TiAgAl2 (space group P4/mmm) was studied in GGA-PBE, where its volume equals 16 A^3/atom.